DFT results

When tetragonal Hg3SeTe2 (No. 115) (lattice fixed to that of Cd3SeTe2) is calculated with HSE06, the theoretical energy gap is 0.0 eV.

We ran LDA on CaGeP2 (I-42d) and found that its theoretical energy gap is 0.7 eV.

We ran PBEsol on Ba2N2Cl (C2/c) and found that its theoretical energy gap is 0.0 eV.

We ran PBEsol on Ag (+1.6% [111] uniaxial strain, lateral dimensions fixed) and found that its theoretical energy gap is 0.0 eV. When unstrained Ag (Fm-3m) is measured, the band gap is 0 eV (a metal, no gap).

We ran r2SCAN on cubic Cd3ZnSe4 (No. 215) (pressurized to 10 GPa) and found that its theoretical energy gap is 1.5 eV.

When monoclinic BiTaO4 (No. 8) is calculated with DD-PBE0, the theoretical energy gap is 4.7 eV. Measurements on BiTaO4 (phase not stated) find a band gap of 2.7 eV.

We ran PBEsol on monoclinic Pb4STe3 (No. 12) and found that its theoretical energy gap is 0.6 eV.

When trigonal Ga3PAs2 (No. 156) (+1.5% [0001] uniaxial strain, lateral dimensions fixed) is calculated with MS2, the theoretical energy gap is 1.0 eV.

We ran LDA on orthorhombic K4IBrCl2F4 (No. 38) and found that its theoretical energy gap is 1.5 eV.

When trigonal HfZrTiS6 (No. 156) (+1.5% [11-20] uniaxial strain) is calculated with HLE17 (remark: doubtful: the cells may differ in a second way, such as a distortion that only some of them made, so their differences needn't come from the stated change), the theoretical energy gap is 0.5 eV.

We ran r2SCAN+rVV10 on orthorhombic NaCl (No. 63) and found that its theoretical energy gap is 5.4 eV. Experiment gives NaCl (Fm-3m) a band gap of 8.97 eV.

When tetragonal Al2PtPd (No. 123) is calculated with LDA, the theoretical energy gap is 0.0 eV.

When tetragonal ScHfCuZn (No. 99) is calculated with r2SCAN, the theoretical energy gap is 0.0 eV.

When tetragonal InGa2P3 (No. 119) (pressurized to 4 GPa) is calculated with HSE06, the theoretical energy gap is 2.2 eV.

When orthorhombic Hf2TaMo3 (No. 35) is calculated with r2SCAN+SOC, the theoretical energy gap is 0.0 eV.

We ran GW (G₀W₀@PBE) on cubic Rb2LiAsF6 (No. 225) and found that its theoretical energy gap is 7.4 eV.

We ran HSE06 on tetragonal HfPt2Si2 (No. 139) and found that its theoretical energy gap is 0.0 eV.

We ran HSE06 on trigonal FrAu3S2 (No. 164) and found that its theoretical energy gap is 3.0 eV.

When tetragonal Cs3Ag2Cl2Br3 (No. 139) (-1% [110] uniaxial strain) is calculated with rev-vdW-DF2, the theoretical energy gap is 2.1 eV.

When orthorhombic SnGe8Pb3 (No. 25) is calculated with HSE06, the theoretical energy gap is 0.0 eV.

We ran HSE06 on monoclinic RbK2NaBr4 (No. 10) and found that its theoretical energy gap is 5.3 eV.

We ran HSE06 on monoclinic MgV2S4 (No. 12) (remark: doubtful: a missing or small moment may come from starting with too little spin, or none) and found that its theoretical energy gap is 0.0 eV.

When orthorhombic BaCa (No. 59) (lattice fixed to that of BaSr) is calculated with rev-vdW-DF2, the theoretical energy gap is 0.0 eV.

We ran r2SCAN+rVV10 on trigonal HfMo4Se10 (No. 164) (lattice fixed to that of HfSn4Se10) and found that its theoretical energy gap is 0.0 eV.